Computed values

At the DFT (r2SCAN) level, MgCd2Zn3S6 (P3m1) (+1% biaxial strain in the (11-20) plane) shows a harmonic mean of the directional hole effective masses of 0.625 m_e, an energy difference ΔE with respect to the unstrained lattice of 1.472 meV/atom and a ⟨σ∥⟩ (tension positive) of 1.193 GPa. At the DFT (PBEsol) level, Pb3Ti2O5F4 (I4/mmm, tetragonal) (pressure: 8 GPa) (remark: doubtful: two programs disagree under PBEsol) shows a harmonic mean of the directional hole effective masses of 1.450 m_e. At the mTASK level, N2O (Pnma) (+3.38% shear strain between [001] and [100]) (remark: doubtful) shows a harmonic mean of the directional hole effective masses of 4.170 m_e. According to WC, Cs2KHSe2O8 (C2/m, monoclinic) (remark: doubtful) has a harmonic mean of the directional hole effective masses of 5.774 m_e. According to r2SCAN+D3(BJ)-ATM, C24H20Si (P-42_1c, tetragonal) ((110) in-plane biaxial strain of +0.5%) has a harmonic mean of the directional hole effective masses of 2.772 m_e. At the DFT (r2SCAN) level, CsMg2Hg2As3 (Pmmm) shows a harmonic mean of the directional hole effective masses of 0.225 m_e. According to r2SCAN+D3(BJ)-ATM, C18H16N2O4 (P-1, triclinic) (remark: doubtful) has a harmonic mean of the directional hole effective masses of 4.440 m_e. According to HLE17, K2PbTa2O7 (I4/mmm) has a harmonic mean of the directional hole effective masses of 1.317 m_e. At the mBJ level, AuAl3In2Se8 (P-4, tetragonal) (in the AgAl3In2Se8 lattice) shows a harmonic mean of the directional hole effective masses of 1.161 m_e and a median optical transition energy of 5.863 eV. At the DFT (PBEsol) level, HgZnO2 (R-3m) (-1.6% biaxial strain in the (10-10) plane) (remark: doubtful: a label or description may not fit the structure that was computed) shows a harmonic mean of the directional hole effective masses of 1.114 m_e, an energy difference ΔE with respect to the unstrained lattice of 5.043 meV/atom and a ⟨σ∥⟩ (tension positive) of -3.043 GPa. At the DFT (PBEsol) level, CdSc2SnO6 (R3, rhombohedral) shows a harmonic mean of the directional hole effective masses of 1.593 m_e, a G_Hill of 63.35 GPa, a Young's modulus E in the Hill approximation of 168.7 GPa, a c11 of 278.4 GPa and a c12 of 149.9 GPa. At the PBEsol+D3(BJ) level, 2H-CuGaO2 (P63/mmc) (-1% uniaxial strain along [0001]) (remark: doubtful) shows a harmonic mean of the directional hole effective masses of 3.229 m_e.